First-principles data

Task: estimate the r²SCAN+rVV10 result for an Al(001) top electrode / P4mm BaTiO3(001) / SrO-terminated SrRuO3(001) bottom electrode stack under short-circuit conditions (17 cation planes thick, ending in TiO2, cubic perovskite SrRuO3 and fcc Al strained to fit the film, abrupt single-domain model, polarized away from the top interface, at the interface that the polarization points toward) (remark: not checked against measurements; an electrode reconstructed).
Answer: distance from the film's outermost cations to the electrode's first plane 1.87 Å, buckling of the electrode's first plane 0.14 Å, Bader charge of the nearer half of the electrode 0.27 e/nm², mean Bader charge of the film's outermost O -1.32 e and greatest height of the film's O beyond its outermost cations -0.11 Å

Task: estimate the ωB97X-D3(BJ) result for the ScBr3·CH3CH(CH3)OH adduct preceding gas-phase protolysis to Sc(CH3CH(CH3)O)Br2 and HBr (spin singlet).
Answer: H-Br distance (bond that the reaction forms) 3.03 Å and H-Br Mayer bond order (bond that the reaction forms) 0.00

Task: estimate the r²SCAN on r²SCAN+rVV10 geometries result for a surface Ge atom (bonded to 3 Si, and to Pt of the adsorbate; 0.6 Å below the adsorbate-free surface's top heavy atom) beside reacted Pt(MeCp)Me3 (split into C8H13Pt (on Ge and Si) and CH3 (on Si)) on bare Si0.5Ge0.5(100), with buckled dimers (p(2×2)) (coverage 0.82 per nm²) (remark: one random arrangement of the alloy; other products may be lower).
Answer: Bader charge of Ge (ground state) -0.02 e and Bader charge of Ge (with the core hole, counting its charge) -0.55 e

Task: estimate the r²SCAN on HSE06 geometries result for N on O's site next to Si on Y's site in cubic Y2O3 (space group Ia-3) (charge +3, spin 1/2, on the Y site with 6 O at a mean 2.28 Å, about C1 symmetry, nucleus: N with 1 O at 1.38 Å, 1 Si at 1.81 Å and 1 Y at 2.48 Å, part of the defect and with the most spin) (remark: in a test radical the isotropic part was over 25% off the all-electron value).
Answer: isotropic ¹⁴N hyperfine coupling a 55.6 MHz and axial ¹⁴N hyperfine coupling b (A∥ = a + 2b) 39.0 MHz

Q: What does r²SCAN with semicore states give for an O atom (bonded to 1 In and 2 Ga at 1.89 to 2.14 Å) in amorphous In-Ga oxide (In:Ga = 2:1) (defect-free, quenched sample 5) (remark: such values missed their lab check; a learned potential made the glass)?
A: The quadrupole coupling C_Q of ¹⁷O is 4.75 MHz.

Task: estimate the r²SCAN on r²SCAN+rVV10 geometries result for a Cl atom (bonded to Cl, and to Hf of the surface) of intact adsorbed Cl2 on monoclinic HfO2(001) after fluorination, with 7.6 F atoms/nm² in bridge sites (coverage = 0.95/nm2) (remark: one of several forms of this termination; the surface is metastable, as it has a lower form; less sure, as electrons probably drifted into a level that the hole pulls down).
Answer: Bader charge of Cl (with the core hole, counting its charge) 0.38 e and adsorbate's gain of Bader electrons with the core hole (which overstates the charge transfer) 0.35

Q: What does r²SCAN+rVV10//rev-vdW-DF2 give for the surface reaction MoCl4* + SiI3* → MoCl3* + SiClI3* on the Si-terminated (10-11) surface of hexagonal MoSi2 (remark: this method puts whole depositions too far uphill; the surface itself rearranges; an adsorbate has partly split)?
A: The reaction energy (each species adsorbed separately) is 0.53 eV.

Q: What does r²SCAN+rVV10//rev-vdW-DF2 give for HI* on hfac-precovered Ir(111) (1.9 hfac/nm²) (1.61 nm² cell, hfac: hexafluoroacetylacetonate) (remark: the same calculation in rev-vdW-DF2 missed its lab check on clean surfaces)?
A: The adsorption energy (negative if bound) is -0.96 eV.

Q: What does DFT (r2SCAN) give for an O atom (bonded to 4 In; 3.28 Å from the defect) at an O vacancy (charge +2; the missing O was bonded to 2 In and 1 Zn; nearest metals Zn at 1.5 Å, In at 2.1 Å, Zn at 2.7 Å, In at 2.9 Å and Zn at 3.1 Å) in a-In-Zn-O (cation ratio In:Zn = 2:1) (remark: such values missed their lab check; a learned potential made the glass)?
A: The quadrupole coupling C_Q of ¹⁷O is -1.95 MHz and the field-gradient asymmetry η is 0.23.

Q: What does PBEsol on HSE06 geometries give for an O-site vacancy (VO) in zircon-type ZrSiO4 (charge +1, spin 1/2, about Cs symmetry, nucleus: O with 1 Si at 1.61 Å and 2 Zr at 2.23 to 2.24 Å, 1.61 Å from the atom with the most spin) (remark: this charge is never the stable one)?
A: The isotropic ¹⁷O hyperfine coupling a is -43.3 MHz, the axial ¹⁷O hyperfine coupling b (A∥ = a + 2b) is -12.9 MHz, the quadrupole coupling eQVzz/h of ¹⁷O is 3.31 MHz and the net spin on the atom (in its Voronoi cell) is 0.084 electrons.

Task: estimate the harmonic transition-state theory on rev-vdW-DF2 result for the reaction HfI4* + SiH3* → HfI3* + SiH3I* on Si-terminated HfSi(210) (axes b < c < a) (remark: this method missed its lab check on barriers).
Answer: log10 of the forward rate constant in s⁻¹ (200 °C, per site at unit coverages) 5.7, log10 of the forward rate constant in s⁻¹ (300 °C, per site at unit coverages) 6.9, log10 of the forward rate constant in s⁻¹ (400 °C, per site at unit coverages) 7.7 and log10 of the backward rate constant in s⁻¹ (300 °C, per site at unit coverages) 8.7

Task: estimate the rev-vdW-DF2 result for the band of the bend of OH bonded to Hf (one mode per cell) at the reacting site after the step O-Hf(OMe)3* + H2O → O-Hf(OH)(OMe)2* + MeOH (earlier: Hf(OMe)4 monomer binds at O-H and loses OMe as MeOH) on α-cristobalite SiO2(101) with 4.9 single silanols per nm² (1.6 nm² cell) (remark: not checked against measurements; the product may have lower forms; less sure, as it couples to atoms that were held).
Answer: infrared intensity (per cell, field normal to the surface) 5.5 km/mol